{"formula": "Fe2W", "sg": "P63/mmc", "xc": "r2SCAN+DMFT at 600 K with a fixed double counting", "magnetic-ion character at the poorer band edge in DMFT, set to 0 if gapless or if a wide band determines the gap [%]": 0.00}